Within r²SCAN+rVV10, a loss peak (mostly the B-O stretch of O bonded to B and Si) in the infrared difference spectrum (after less before, reacting groups only, field normal to the surface, 20 cm-1 line width) of the step B-O-H* + HfCl4 → B-O-HfCl3* + HCl (earlier: BCl3 binds at O-H and loses Cl as HCl, then H2O replaces the grafted group's Cl with OH, releasing HCl (twice)) on (101)-oriented alpha-cristobalite SiO2 with 4.9 Q3 Si-OH surface sites per nm² (cell area 1.6 nm²) (remark: not checked against measurements; the product may have lower forms) is found to have an infrared (IR) absorption intensity lost per simulation cell, as for one line of the same height of 240 km/mol.